Simulation summary

r2SCAN+rVV10 gives the reaction Al(NMe3)* + 3 F* → Al vacancy + AlF3(NMe3)(g) at a top Al atom (originally bonded to 5 F) on α-AlF3(01-12) at its fivefold site (1.92 nm² cell) (remark: not checked against measurements) an energy required for desorption of the etch product of 5.47 eV. DD-PBE0 on HSE06 geometries predicts that Li on Al's site next to Sc on Al's site in wurtzite AlN (P63mc) (charge 0, spin 1, about Cs symmetry) has a summed spin population Σρ(Al) of 0.00 electrons, a summed spin population Σρ(Li) of 0.07 electrons, a summed spin population Σρ(N) of 1.92 electrons and a summed spin population Σρ(Sc) of 0.01 electrons. DD-r2SCAN gives a vacancy of Si next to interstitial H in α-quartz SiO2 (P3221) (net spin 0 μB at charge -1 and 1 μB at charge -2) (remark: a lower electronic state was found; one charge is never the lowest (negative U); one vibration describes it poorly; such values missed their lab check) a S$_{HR}$ in charge state -1, from the geometry of charge state -2 of 75, an effective mode energy in charge state -1, one-dimensional -1/-2 configuration coordinate of 50 meV, a S$_{HR}$ in charge state -2, from the geometry of charge state -1 of 160 and an effective mode energy in charge state -2, one-dimensional -1/-2 configuration coordinate of 32 meV. ωB97M-V/SMD//B3LYP-D4 predicts that SiO$_2$ cluster model Si(OH)$_2$O(SiH$_2$O)$_4$ (ring), Si-O bond of Si(OH)$_2$-O, aqueous hydrolysis helped by NH$_3$ (3 extra explicit H2O, [etchant] = 1 M, associative pathway) (remark: this method missed its lab check) has an activation free energy at 25 °C (largest rise from the reactants or any earlier minimum) of 55.6 kJ/mol, a log10 of the reaction rate per bond in 1/s from the Eyring equation at 25 °C with 1 M etchant of 3.1 and a log10 k$_{Eyring}$ (second order, per bond, k in L mol⁻¹ s⁻¹, dilute limit, 25 °C) of 3.1. rev-vdW-DF2 predicts that the band of the bend of OH bonded to Ga and In (the lower in wavenumber of 2 such; one mode per cell) at the reacting site before the step O-H* + O-SiH3* → (O)2SiH2* + H2 (earlier: SiH3(NiPr2) binds at O-H and loses NiPr2 as HNiPr2) on amorphous InGaZnO$_4$ with a surface OH density of 6.9 nm⁻² (in-plane cell area of 1.2 nm²) (remark: such values missed their lab check in r2SCAN+rVV10; one small patch, and a learned potential made the glass; less sure, as it couples to atoms that were held) has a harmonic frequency of 399 cm^-1. PBE0-D3(BJ)//ωB97X-D3(BJ) gives the gas-phase ion-pair formation e⁻ + NbCl5(OMe2) → NbCl4(OMe2)⁺ + Cl⁻ + e⁻ (remark: not checked against measurements) a minimum energy thermochemically required for the reaction at 0 K of 6.61 eV. PBE0-D3(BJ)/SMD//B3LYP-D4 gives the aqueous-phase oxidation of SiF$_3$-SiH$_3$ (a model cluster for silicon) by ClO⁻ at the Si-Si bond (3 extra explicit H2O, [etchant] = 1 M, multistep oxidation pathway) (remark: this method missed its lab check; only the oxidant's O transfer was searched, and its Cl transfer may be much faster) an activation free energy at 25 °C (largest rise from the reactants or any earlier minimum) of 57.3 kJ/mol and a log10 of the reaction rate per bond in 1/s from the Eyring equation at 25 °C with 1 M etchant of 2.8. one-shot HSE06 on r2SCAN+rVV10 orbitals and geometries gives an isolated slab with 6 metal-atom layers built from bulk P21/c Hf$_{0.5}$Zr$_{0.5}$O$_2$ in the (001) orientation (Hf–Zr plane-alternated film, 2×1 periodicity, bare, 2 Y_Hf and 1 V_O per cell of area 53 Å², dopants in the second cation layer on the lower-vacuum-level side of the undoped film) (remark: the same calculation in r2SCAN+rVV10 missed its lab check) an E$_{seg}$(Y) relative to the slab's central layers (negative means segregation is preferred) of -0.149 eV per Y. r2SCAN gives Ca on the Ga site neighboring a N-site vacancy (CaGa–VN) in α-GaN (charge state +2) (remark: such values missed their lab check, which had only other elements) an initial-state Ga 2p ΔBE referenced to the defect-free host (1 atom, distance to defect center 2.8 Å, algebraic minimum over 2 nonequivalent sites at that distance) of 1.73 eV, a gallium 2p initial-state chemical shift in binding energy, referenced to the perfect lattice and averaged over the 2 atoms in the higher-valued of 2 distinct sets lying 2.8 Å from the centre of the defect of 1.88 eV, a Ga 2p E$_B$(defective) − E$_B$(pristine) in the initial-state picture for an atom 3.1 Å from the defect centre of 0.68 eV and a Ga 2p core-electron binding energy shift ΔCEBE referenced to defect-free bulk (initial-state model, mean of 2 atoms at a distance of 3.4 Å from the defect centre) of 0.46 eV. r2SCAN predicts that an O atom (bonded to 4 In; 2.94 Å from the defect) at an O vacancy (charge 0; the missing O was bonded to 4 In; nearest metals In at 1.7 Å, In at 2.0 Å, In at 2.5 Å, In at 2.9 Å and Zn at 3.7 Å) in a-In–Ga–Zn–O with cation ratio In:Ga:Zn = 10:1:1 (remark: such values missed their lab check; a learned potential made the glass) has a ¹⁷O QCC (C_Q) of -2.13 MHz and a η (EFG) of 0.32. PBEsol predicts that SrF2 (Fm-3m) (fluorite-type structure, in shear on (001) along [110], other stresses relaxed) has a Cauchy shear stress τ under 1.4% shear deformation of 0.44 GPa, a Cauchy shear stress τ under 3.5% shear deformation of 1.10 GPa, a Cauchy shear stress τ under 7% shear deformation of 2.17 GPa, a Cauchy shear stress τ under 10.5% shear deformation of 3.18 GPa, a Cauchy shear stress τ under 14% shear deformation of 4.08 GPa and a Cauchy shear stress τ under 17.5% shear deformation of 4.87 GPa. transition-state theory on rev-vdW-DF2//r2SCAN+rVV10 predicts that the reaction W(CO)6 → W(CO)5* + CO (neutral ligand's displacement) on hydroxyl-terminated α-Al$_2$O$_3$(0001), 15.3 bridging OH per nm² (A = 1.37 nm² per surface cell) (remark: not checked against measurements; a lower path may exist) has a decadic logarithm of the rate per available site in 1/s, from the gas phase over the barrier, at 1 Torr and 100 °C of -16.9, a decadic logarithm of the rate per available site in 1/s, from the gas phase over the barrier, at 1 Torr and 200 °C of -13.1, a decadic logarithm of the rate per available site in 1/s, from the gas phase over the barrier, at 1 Torr and 300 °C of -10.6, a decadic logarithm of the rate per available site in 1/s, from the gas phase over the barrier, at 1 Torr and 400 °C of -8.8, a log₁₀ of the first-order rate constant for reaction from the adsorbed state, in s⁻¹, at 100 °C of -9.0 and a log₁₀ of the first-order rate constant for reaction from the adsorbed state, in s⁻¹, at 200 °C of -4.3.